Formula	Symmetry	Case	Functional	Stiffness of the softest long-wavelength acoustic wave (at 7% shear strain) [GPa]	Stiffness of the softest long-wavelength acoustic wave (at 10.5% shear strain) [GPa]
cubic RuSi (ruthenium monosilicide)	Pm-3m	(110)[1-10] shear loading, all other σij = 0	DFT (r2SCAN)	67.5	58.6